Calculated properties

crystal  symmetry  case  theory  remark  result
CoNiSi<sub>4</sub>  R-3m, #166  neutral Si-on-Ni antisite defect, 24-atom cell  DFT (PBEsol)  -  electronic DOS in a window of about ±0.4 eV centered on the Fermi energy 0.267 states/eV per atom
AlCu  P6<sub>3</sub>/mmc, #194  Au substitutional on Cu, 25% Au  r2SCAN meta-GGA  -  electronic DOS in a window of about ±0.4 eV centered on the Fermi energy 0.242 states/eV per atom
Hf<sub>5</sub>C<sub>2</sub>N<sub>3</sub>  C2/m, #12  W substitutional on Hf (site 3 of 3), 20% W  DFT (PBE)  -  electronic DOS in a window of about ±0.4 eV centered on the Fermi energy 0.275 states/eV per atom
CaC2-type yttrium dicarbide  -  neutral Y vacancy, 24-atom cell  rSCAN  -  electronic DOS in a window of about ±0.4 eV centered on the Fermi energy 0.207 states/eV per atom
NbSeTe  Cm, #8  -  DFT (PBEsol)  -  electronic DOS in a window of about ±0.4 eV centered on the Fermi energy 0.423 states/eV per atom
C16 Al<sub>2</sub>Cu  -  neutral Al vacancy, 24-atom cell  DFT (PBEsol)  -  electronic DOS in a window of about ±0.4 eV centered on the Fermi energy 0.378 states/eV per atom
TiCrC<sub>2</sub>  R-3m, #166  neutral Ti vacancy, 28-atom cell  DFT (PBEsol)  -  electronic DOS in a window of about ±0.4 eV centered on the Fermi energy 0.490 states/eV per atom; M<sub>tot</sub> per cell 0.003 μ_B; largest atomic spin magnetic moment 0.003 μ_B
MgZrRuGa  F-43m, #216  Ti substitutional on Zr, 1 in 8  DFT (PBE)  -  electronic DOS in a window of about ±0.4 eV centered on the Fermi energy 0.579 states/eV per atom
HfNbAlC  P-3m1  -  DFT (PBE)  -  electronic DOS in a window of about ±0.4 eV centered on the Fermi energy 0.350 states/eV per atom
tetragonal tungsten silicide  I4/mmm, #139  under -0.5% of biaxial strain in the (001) plane  DFT (PBE)  -  electronic DOS in a window of about ±0.4 eV centered on the Fermi energy 0.140 states/eV per atom
In2CO  P3m1  -  DFT (PBE)  -  electronic DOS in a window of about ±0.4 eV centered on the Fermi energy 0.175 states/eV per atom
Hf<sub>2</sub>Ta<sub>2</sub>NbC<sub>5</sub>  Cm, #8  -  r2SCAN meta-GGA  -  electronic DOS in a window of about ±0.4 eV centered on the Fermi energy 0.257 states/eV per atom
ZrTa<sub>3</sub>C<sub>4</sub>  Pm-3m, #221  Si substitutional on C (next to 4 Ta and 2 Zr), 1 in 16  DFT-LDA  -  electronic DOS in a window of about ±0.4 eV centered on the Fermi energy 0.321 states/eV per atom
CrH2  Fm-3m  Hf substituting for Cr, 1 in 8  revTPSS  not the ground state  electronic DOS in a window of about ±0.4 eV centered on the Fermi energy 0.510 states/eV per atom; spin polarization ratio near the Fermi energy 17.32 %; largest atomic spin magnetic moment 2.821 μ_B
InCu3O2  R-3m  Pb substituting for In, 1 in 4  PW91  doubtful  electronic DOS in a window of about ±0.4 eV centered on the Fermi energy 0.181 states/eV per atom
AlWRu  P3m1  -  r2SCAN meta-GGA  -  electronic DOS in a window of about ±0.4 eV centered on the Fermi energy 0.649 states/eV per atom